First-principles data

1. reaction MoH2Cp2* → MoH2(cyclo[CCHCHCHCH])(Cp)* + H* on Si-terminated tetragonal MoSi2(112) precovered with 4.8 CH3 per nm², lateral cell area: 1.65 nm²: harmonic transition-state theory on optB88-vdW//rev-vdW-DF2 (remark: the same calculation in rev-vdW-DF2 missed its lab check on clean surfaces' barriers; may be too fast, as any rise to the separated fragments isn't counted) log10(kf/s⁻¹) at 200 °C -5.1, log10(kf/s⁻¹) at 300 °C -2.2, log10(kf/s⁻¹) at 400 °C -0.2, log10(reaction probability per collision from the gas) at 300 °C, site blocking by the layer ignored -14.5
2. P_Si–H complex near the Si(001)/Si₃N₄ interface, in the silicon, 9.3 Å away from interface 1: HISS (remark: one site in one model; not checked against measurements) binding energy of H relative to a free H atom (positive if bound), charge state +1 before and after binding 0.73 eV
3. cubic zinc blende AlN with P replacing 8.33% of the anions, σ = 0, Al₄₈P₄N₄₄ supercell: HSE06 on r2SCAN+rVV10 geometries (remark: this method missed its lab check) theoretical VBM–CBM gap (counting any defect levels) 2.50 eV
4. additional He atom in a-Ta₂N, in one cell, at the most stable site, with nearby atoms Ta 1.98, N 2.37, Ta 2.50 Å away: r2SCAN (remark: a most stable site has a host atom moved to another place, and a lower one may have been missed; a learned potential made the glass) ω_min of the three He vibrational modes in the frozen-host approximation 325 cm-1, vibrational wavenumber of He in the frozen host (intermediate of three modes) 449 cm-1, helium vibrational wavenumber in the fixed host (highest of three modes) 636 cm-1